First-principles data

r2SCAN meta-GGA gives ZnSn5 in Cmmm (remark: doubtful: it relaxed to a cell whose proportions differ from the given one's by over 8%; without LO-TO splitting) a highest phonon wavenumber at q = 0 (without LO–TO splitting) of 148 cm⁻¹.
BEEF-vdW predicts that Ag2ScAlO4 in P-6m2 (2 + 2 superlattice) has a theoretical energy gap of 1.64 eV.
r2SCAN meta-GGA gives Ta3Nb3As3Sb2P in C2, no. 5 a ΔHf of -0.51 eV per atom.
r²SCAN+D3(BJ)-ATM+SOC gives ZnTeO4 in P2/c, no. 13 (biaxially strained by +3.6% in the (010) plane) an elastic strain energy of 23.97 meV per atom and an average in-plane normal stress (+ tensile, − compressive) of 9.300 GPa.
RS-DDH gives ordered Mg0.75Zn0.25O in Imm2, no. 44 a theoretical smallest direct gap of 5.699 eV.
Tersoff (force field) predicts that ordered Ge0.625Si0.375 in R3m, no. 160 (uniaxial ε_[11-20] = +2.4%, ε⊥ = 0) has an elastic strain energy of 6.312 meV per atom and an applied uniaxial stress (σ > 0 for tension) of 3.845 GPa.
r2SCAN meta-GGA predicts that CrMo3Ru2 in R-3m (-2.4% biaxial strain in the (11-20) plane) has a volume of 14.2 Å3/atom.
SevenNet-0 (machine-learned potential) gives PtIr3Ge2Si2 in Amm2, no. 38 (remark: without LO-TO splitting) a highest phonon wavenumber at q = 0 (without LO–TO splitting) of 297 cm⁻¹.
mBEEF gives VW3Se7Te in P3m1 a magnetic moment per atom of 0.09 Bohr magnetons per atom.
GGA-PBEsol gives Cr3Si-type Nb3Si (biaxially strained by +3% in the (001) plane) a DOS within ~0.2 eV of EF of 1.303 states/eV per atom, an elastic strain energy of 31.14 meV per atom and an average in-plane normal stress (+ tensile, − compressive) of 9.808 GPa.
WC gives ScCu5 in F-43m, no. 216 a theoretical energy gap of 0.00 eV.
r2SCAN meta-GGA gives Cu2Ga2SeS3 in C2, no. 5 a ΔHf of -0.68 eV per atom.